DFT results

Hg₃MgS₄ [#121], temperature: 900, bands: hse06, carriers: electrons, doping: 19 | phonons at Γ and the response to a field (r2SCAN+rVV10) | low-frequency dielectric constant used as input to AMSET: 16.3 | effective POP energy: 21 meV
In₄Se₃ (tetraindium triselenide) [#58], temperature: 600, bands: hse06, carriers: holes, doping: 19 | phonons at Γ and the response to a field (r2SCAN) | low-frequency dielectric constant used as input to AMSET: 25.8 | effective POP energy: 15 meV